Crystal; Symmetry; System; Theory; Result; experiment
γ-GaSe; R3m; -; SevenNet-0+D3(BJ) (machine-learned potential); softest optical mode frequency at q = 0 (negative if unstable) 40.28 1/cm; -
sinoite (Si2N2O); -; +1% isotropic strain within the (100) plane; DFT (PBEsol); "softest optical mode frequency at q = 0 (negative if unstable) 162.9 1/cm; mean electronic dielectric constant ε_∞ 3.385; zero-frequency electronic refractive index (directional average) 1.840"; unstrained Si2N2O (sinoite, Cmc21): refractive index 1.85 (at 589 nm, greatest principal value)
AlC; P6_3/mmc; -; DFT (PBE); softest optical mode frequency at q = 0 (negative if unstable) 145.5 1/cm; -
GaBAsP; R3m; [1-100] axis strained uniaxially by +1.5%; r²SCAN+rVV10; softest optical mode frequency at q = 0 (negative if unstable) 102.5 1/cm; -